First-principles data

[r2SCAN] Sn3Mg6Ba2 [P-62m, #189]: V/N = 30 Å³ per atom
[HSE06] ordered CsK0.5Li0.5Te [Ibam, #72]: computed lowest direct bandgap = 3.05 eV, computed SOC-corrected band gap = 2.72 eV, computed spin-orbit-corrected direct band-gap energy = 2.81 eV